DFT results

Al₃In₃P₂Sb₄ (space group No. 156), at 1.5 GPa / DFT (PBEsol) / cell volume per atom 28 Å^3/atom